DFT results

Calculations on a (101)-oriented surface of NaPbSmO<sub>4</sub> (P4<sub>1</sub>22, no. 91) with DFT (r2SCAN) yield a specific surface energy of 0.86 J/m². Calculations on HfTa<sub>2</sub>O<sub>7</sub> (Ima2, no. 46) with r2SCAN+rVV10 yield an E<sub>f</sub> of -3.31 eV atom⁻¹. Calculations on Ba2SnGeO6 (R-3m) with DFT (r2SCAN) yield a theoretical minimum direct band gap of 0.65 eV. With hybrid DFT (HSE06), we obtain for K<sub>2</sub>NaScO<sub>3</sub> (Cmme, no. 67) a theoretical minimum direct band gap of 4.35 eV. Calculations on Ti<sub>6</sub>Fe<sub>4</sub>GeC<sub>6</sub>As (Pmm2, no. 25) with DFT (r2SCAN) yield an E<sub>f</sub> of -0.59 eV atom⁻¹. Calculations on BeRh<sub>2</sub>SiS<sub>6</sub> (P2<sub>1</sub>/c, no. 14) (spin-restricted) with r2SCAN+rVV10 yield a theoretical density of 4.19 g/cm^3 and a crystal binding energy relative to isolated atoms of 4.55 eV atom⁻¹. Calculations on HfNi<sub>2</sub>N (P2/c, no. 13) with DFT (r2SCAN) yield a volume of 11.3 Å^3/atom. With DFT (r2SCAN), we obtain for Ba<sub>2</sub>GeO<sub>3</sub> (P2<sub>1</sub>/m, no. 11) a magnetic moment of 0.00 Bohr magnetons per atom. Calculations on CaSiF6 (calcium fluorosilicate) (R-3) with DFT (r2SCAN) yield a volume of 13.5 Å^3/atom. Calculations on β-ZnP<sub>2</sub> with LAK yield a magnetic moment of 0.00 Bohr magnetons per atom. Calculations on a (10-12)-oriented surface of Pd<sub>2</sub>PtCuHg<sub>2</sub> (P3m1, no. 156) with DFT (r2SCAN) yield a specific surface energy of 1.00 J/m². With DFT (r2SCAN), we obtain for Er<sub>2</sub>Fe<sub>6</sub>Co<sub>6</sub>P<sub>7</sub> (P-6, no. 174) (remark: 4f moments left out) a magnetic moment of 0.18 Bohr magnetons per atom. With a learned potential, on a structure that the potential relaxed and DFT didn't, we obtain for HfTaMoAu (P4/nmm, no. 129) a V<sub>MLIP</sub> (MLIP-relaxed geometry, not DFT-relaxed) of 17.68 Å^3/atom, a MLFF formation energy E<sub>form</sub> of the MLFF-optimised structure without DFT re-optimisation of -0.249 eV atom⁻¹ and an energy relative to competing phases from a machine-learning potential, on a geometry optimized with the potential but not with DFT of 123 meV atom⁻¹. Calculations on ZnPt<sub>3</sub>O<sub>4</sub> (Cmmm, no. 65) with hybrid DFT (HSE06) yield a theoretical electronic band gap of 0.61 eV. With DFT (r2SCAN), we obtain for Nb2Cu2B (Cmcm) a volume of 13.1 Å^3/atom. With r2SCAN+rVV10, we obtain for HfTi<sub>2</sub>Nb<sub>5</sub>Se<sub>12</sub> (P321, no. 150) a volume of 20.6 Å^3/atom.